CrWHfC3 (space group P3m1, #156)
functional: PET-OMat-S (machine-learned potential)
bulk modulus: 263 GPa

Pb3Sr4 (space group I-43d, #220)
functional: PBE
remark: without LO-TO splitting
highest zone-center phonon frequency: 106 cm-1

Si2CGe (space group P3m1), -0.8% biaxial strain in the (11-20) plane
functional: PBE
lattice constant a: 3.464 Å
lattice constant c: 11.71 Å
density: 3.814 g/cm³
mean distance to the nearest neighbour: 2.058 Å
shortest distance from C to its first shell of neighbours: 1.892 Å
longest distance from C to its first shell of neighbours: 2.085 Å

BiAsSeTe2, two-dimensional (2D) nanosheet
functional: LDA
ionization energy: 5.2 eV

SiGe (space group Pmm2, #25), +3% biaxial strain in the (001) plane
functional: PET-MAD-S 1.6 (machine-learned potential)
volume: 22 Å³/atom

ScLa3O6 (space group R3, #146)
functional: PBE
volume: 16 Å³/atom

AlIn2ScO6 (space group Cm, #8), +1% uniaxial strain along [100], other dimensions held
functional: PBE
mean distance to the nearest neighbour: 1.961 Å
shortest distance from In to its first shell of neighbours: 2.016 Å
longest distance from In to its first shell of neighbours: 2.316 Å

FeMgClBr3, two-dimensional (2D) nanosheet, +2% uniaxial strain in its plane, at right angles to a shortest lattice vector
functional: HSEsol
largest spin moment on one atom: 3.618 μB

CdB2ZrO6 (space group R-3)
functional: rVV10
hole mass (harmonic mean over directions): 1.237 m_e

orthorhombic NaOH, -1.5% uniaxial strain along [010]
functional: HSE06@PBE
calculated band gap: 4.6 eV

VAsCl, two-dimensional (2D) nanosheet
functional: LDA
largest spin moment on one atom: 0.595 μB

Al2GaScO6 (space group R3, #146)
functional: MACE-MPA-0 (machine-learned potential)
elastic constant C44: 90.37 GPa
Poisson's ratio (Hill average): 0.288
longitudinal speed of sound in a polycrystal: 8.597 km/s
transverse speed of sound in a polycrystal: 4.687 km/s
elastic Debye temperature: 727.4 K

TiMoSe2Te2, sheet
functional: PBEsol
density of states within about 0.2 eV of the Fermi level: 0.552 states/eV per atom

Zn4SSeTe2 (space group Pm)
functional: PET-OMat-S+D3(BJ) (machine-learned potential)
shear modulus (Hill average): 22.47 GPa
Young's modulus (Hill average): 59.14 GPa
Poisson's ratio (Hill average): 0.316
longitudinal speed of sound in a polycrystal: 3.970 km/s
transverse speed of sound in a polycrystal: 2.059 km/s
elastic Debye temperature: 235.9 K

CrS2 (space group P-3m1, #164), +1.6% biaxial strain in the (0001) plane, other dimensions held
functional: rev-vdW-DF2
net magnetic moment: 0.7 μB/atom

GaAlBN3 (space group P-3m1)
functional: rVV10
volume: 14 Å³/atom